DFT results

Calculations on Pt (100) on top of BiTi8O7 (010) with r2SCAN+rVV10 yield a work of separation of 3.99 J/m², a shortest distance across of 2.39 Å and a contact potential of 2.65 eV.
With r2SCAN+rVV10, we obtain for P-3m1 La2O2Se(0001) on P42/mnm SnO2(110) a work of separation of 1.47 J/m², a shortest distance across of 2.03 Å and an interface dipole of -1.87 eV.